Computed values

When monoclinic SrNd2Ga2O7 (P21/c) is calculated with DFT (r2SCAN), the ΔHf is -2.9 eV per atom.
We ran r²SCAN+U on monoclinic Ba4La8Fe8O29 (P2) and found that its ΔHf is -2.8 eV per atom.
We ran DFT (r2SCAN) on trigonal TaFeIr2Al2 (P-3m1) and found that its ΔHf is -0.7 eV per atom.
We ran r²SCAN+rVV10 on monoclinic Rb7SrCe3GdS12 (P2) and found that its ΔHf is -1.9 eV per atom.